First-principles data

crystal; case; method; remark; result
pristine (100) surface of TiN; "reaction [C5H7O2]* + WF6 → F* + [C5H7O2]WF5* at a full inhibitor layer of acetylacetone (enol) (bound by Hacac → C5H7O2* + ½ H2; 3.4 per nm²), less one molecule per cell,, surface cell area 1.78 nm², p = 10 Pa"; transition-state theory on r²SCAN+rVV10; "not checked against measurements; from a constrained structure, not a true saddle; its electronic state is in doubt; the adsorbed precursor is ionized, so this holds only at about one per cell; with estimated vibrations"; "log10(A / s⁻¹) for the reaction from the adsorbed state at 400 °C 10.9; lg(k/s⁻¹) for the reaction starting from the adsorbed state, 400 °C 7.8"
Ru(0001) + (2×2)-O_hcp at θ = 1/4; "reaction [C4H9S]* + Ru(EtCp)2 → EtCp* + [C4H9S]Ru(EtCp) (Ru(EtCp)2 = bis(ethylcyclopentadienyl)ruthenium) at a full inhibitor layer of butanethiol (bound by BuSH → C4H9S* + ½ H2; 5.7 per nm²), surface cell area 1.76 nm², p = 10 Pa"; transition-state theory on r²SCAN+rVV10; "not checked against measurements; a surface atom is drawn up, over an unknown barrier; from a constrained structure, not a true saddle; with estimated vibrations"; "log10(A / s⁻¹) for the reaction from the adsorbed state at 250 °C 14.1; lg(k/s⁻¹) for the reaction starting from the adsorbed state, 250 °C -61.1"
bare Cu(111); "reaction HfCp2Me2 → HfC11H13* + CH3* (HfCp2Me2 = bis(cyclopentadienyl)dimethylhafnium) at a full inhibitor layer of butanethiol (bound by BuSH → C4H9S* + ½ H2; 6.1 per nm²), less one molecule per cell,, 1.48 nm² cell, gas at 10 Pa"; transition-state theory on r²SCAN+rVV10; "not checked against measurements; a surface atom is drawn up, over an unknown barrier; from a constrained structure, not a true saddle; the inhibitors move aside, over an unknown barrier; with estimated vibrations"; "log10(A / s⁻¹) for the reaction from the adsorbed state at 250 °C 12.0; lg(k/s⁻¹) for the reaction starting from the adsorbed state, 250 °C -40.7"
m-HfO2(-111) with surface hydroxyls present as bridging OH (2.3 nm⁻²) and terminal OH (2.3 nm⁻²); "reaction [C6H6N]* + Ru(EtCp)2 → EtCp* + [C6H6N]Ru(EtCp) (Ru(EtCp)2 = bis(ethylcyclopentadienyl)ruthenium) at a full inhibitor layer of aniline (bound by aniline + OH* → C6H6N* + H2O; 4.6 per nm²), less one molecule per cell,, surface cell area 1.31 nm², p = 10 Pa"; transition-state theory on r²SCAN+rVV10; "not checked against measurements; from a constrained structure, not a true saddle; with estimated vibrations"; "log10(A / s⁻¹) for the reaction from the adsorbed state at 250 °C 13.2; lg(k/s⁻¹) for the reaction starting from the adsorbed state, 250 °C -47.9"
bare W(110) slab; "reaction Zr(NMe2)4 → Zr(NMe2)3* + NMe2* (Zr(NMe2)4 = tetrakis(dimethylamido)zirconium) at a full inhibitor layer of butanethiol (bound by BuSH → C4H9S* + ½ H2; 6.1 per nm²), less one molecule per cell,, surface cell area 1.48 nm², p = 10 Pa"; transition-state theory on r²SCAN+rVV10; "not checked against measurements; a surface atom is drawn up, over an unknown barrier; from a constrained structure, not a true saddle; the reference layer relaxed to a lower form; with estimated vibrations"; "log10(A / s⁻¹) for the reaction from the adsorbed state at 250 °C 8.4; lg(k/s⁻¹) for the reaction starting from the adsorbed state, 250 °C -43.5"
amorphous SiO2 with 4.1 OH/nm²; "reaction O-H* + Ir(MeCp)(chd) → O-Ir(MeCp)(chd·H)* (Ir(MeCp)(chd) = (1,3-cyclohexadiene)(methylcyclopentadienyl)iridium) at a full inhibitor layer of (dimethylamino)trimethylsilane (bound by SiMe3(NMe2) + H* → SiC3H9* + C2H7N; 2.8 per nm²), less one molecule per cell,, surface cell area 1.45 nm², p = 10 Pa"; transition-state theory on r²SCAN+rVV10; "not checked against measurements; one patch of a glass that a learned potential made; the slab has a lower form; with estimated vibrations"; "log10(A / s⁻¹) for the reaction from the adsorbed state at 250 °C 12.7; lg(k/s⁻¹) for the reaction starting from the adsorbed state, 250 °C -7.2"
amorphous Si3N4 film surface with NH2 and NH site densities of 4.3 and 4.3 nm⁻², respectively; "reaction N-H* + Ru(tmm)(CO)3 → N-Ru(CO)3(tmm·H)* (Ru(tmm)(CO)3 = tricarbonyl(trimethylenemethane)ruthenium) at a full inhibitor layer of octylphosphonic acid (bound by OctPO3H2 + NH2* → PC8H18O3* + NH3; 4.3 per nm²), less one molecule per cell,, surface cell area 1.16 nm², p = 10 Pa"; transition-state theory on r²SCAN+rVV10; "not checked against measurements; a lower path may exist; energies may be too low, as the slab itself rearranged; from a constrained structure, not a true saddle; its edge-sharing tetrahedra may be unusually reactive; one patch of a glass that a learned potential made; the reference layer relaxed to a lower form; the slab has a lower form; with estimated vibrations"; "log10(A / s⁻¹) for the reaction from the adsorbed state at 250 °C 13.2; lg(k/s⁻¹) for the reaction starting from the adsorbed state, 250 °C -42.2"
native oxide of Co metal (wurtzite CoO(0001) model, 5.7 bridging OH groups per nm²); "reaction Ru(tmm)(CO)3 → C7H5O3Ru* + H* (by C-H scission, and then H2O leaves to the gas; Ru(tmm)(CO)3 = tricarbonyl(trimethylenemethane)ruthenium) at a full inhibitor layer of butylphosphonic acid (bound by BuPO3H2 → PC4H10O3* + H*; 2.8 per nm²), less one molecule per cell,, surface cell area 1.40 nm², p = 10 Pa"; transition-state theory on r²SCAN+rVV10; "not checked against measurements; from a constrained structure, not a true saddle; the highest top is that of the by-product's leaving; the true top may be higher; with estimated vibrations"; "log10(A / s⁻¹) for the reaction from the adsorbed state at 250 °C 12.5; lg(k/s⁻¹) for the reaction starting from the adsorbed state, 250 °C -3.6"
bare cubic TaN(100), distorted; "reaction RuCpEt(CO)2 → C9H9O2Ru* + H* (by C-H scission, on the surface's metal atoms; RuCpEt(CO)2 = dicarbonyl(cyclopentadienyl)(ethyl)ruthenium), surface cell area 1.54 nm², p = 10 Pa"; transition-state theory on r²SCAN+rVV10; "this method missed its lab check on sticking probabilities; a structure isn't fully relaxed; the ideal slab's distortion is peculiar to this cell; with estimated vibrations"; "log10(A / s⁻¹) for the reaction from the adsorbed state at 250 °C 13.2; lg(k/s⁻¹) for the reaction starting from the adsorbed state, 250 °C 0.2"
bare Pt(111); "reaction [C5H4N]* + Hf(NMe2)4 → NMe2* + [C5H4N]Hf(NMe2)3* (Hf(NMe2)4 = tetrakis(dimethylamido)hafnium) at a full inhibitor layer of pyridine (bound by pyridine → C5H4N* + ½ H2; 4.2 per nm²), 1.67 nm² cell, gas at 10 Pa"; transition-state theory on r²SCAN+rVV10; "not checked against measurements; from a constrained structure, not a true saddle; with estimated vibrations"; "log10(A / s⁻¹) for the reaction from the adsorbed state at 250 °C 7.9; lg(k/s⁻¹) for the reaction starting from the adsorbed state, 250 °C -22.1"
bare Mo(110); "reaction MoCl5 → MoCl4* + Cl* at a full inhibitor layer of CF3C2H4SH (bound by CF3C2H4SH → C3H4SF3* + ½ H2; 5.9 per nm²), 1.54 nm² cell, gas at 10 Pa"; transition-state theory on r²SCAN+rVV10; "not checked against measurements; from a constrained structure, not a true saddle; the top may be a constrained point on the way into the layer; with estimated vibrations"; "log10(A / s⁻¹) for the reaction from the adsorbed state at 400 °C 12.2; lg(k/s⁻¹) for the reaction starting from the adsorbed state, 400 °C -24.4"